Computed values

1. BaHgSe2 in #38: r2SCAN+D3(BJ)+SOC directional harmonic mean hole mass ⟨1/m_h*⟩⁻¹ 0.690 m₀
2. In2GaAlSb2As2 in #1: HISS+SOC directional harmonic mean hole mass ⟨1/m_h*⟩⁻¹ 0.129 m₀, Γ-point frequency of the computational cell's topmost phonon branch 350.5 cm⁻¹